Simulation summary

compound, symmetry, theory, mean Bader charge on strontium atoms [e], mean Bader charge on phosphorus atoms [e], mean Bader charge on chlorine atoms [e]
tetragonal Sr8P5Cl, I-4, r2SCAN+rVV10, 1.40, -2.05, -0.92